r2SCAN+U gives Mo15O48TaY16 (space group P-1) a bulk elastic modulus of 186 GPa.
r2SCAN+rVV10 gives As3Ga5Te3 (space group Cm) a bulk elastic modulus of 52 GPa.
r2SCAN+rVV10 gives OsPd8Se15 (space group R3) a bulk elastic modulus of 83 GPa.
r²SCAN gives O7Ra3Ru2 (space group I4/mmm) a bulk elastic modulus of 118 GPa.
r²SCAN predicts that CoGaMn (space group P-3m1) has a bulk elastic modulus of 128 GPa.
r2SCAN+rVV10 predicts that SrLa2O4 (space group Fd-3m) has a bulk elastic modulus of 97 GPa.
r²SCAN predicts that O16PtZn15 (space group Cm) has a bulk elastic modulus of 138 GPa.
r²SCAN gives Ag5Ca2Zn5 (space group Pmmm) a bulk elastic modulus of 76 GPa.
r2SCAN+rVV10 predicts that Ti2NbSi2 (space group P4/mbm) has a bulk elastic modulus of 170 GPa.
r²SCAN gives C3Ca3Cl2 (space group Cmcm) a bulk elastic modulus of 62 GPa.
r²SCAN gives N3O2Zr8 (space group C2/m) a bulk elastic modulus of 186 GPa.
r2SCAN+rVV10 predicts that CdIn6Sn4Sr3 (space group Immm) has a bulk elastic modulus of 42 GPa.
r2SCAN+rVV10 predicts that BaCuBi (space group P63/mmc) has a bulk elastic modulus of 45 GPa.
r2SCAN+rVV10 gives O48ReRu11 (space group P1) a bulk elastic modulus of 17 GPa.
r2SCAN+rVV10 predicts that AlCuP2S6 (space group P21) has a bulk elastic modulus of 38 GPa.
r2SCAN+rVV10 gives C3NTi4 (space group R-3m) a bulk elastic modulus of 275 GPa.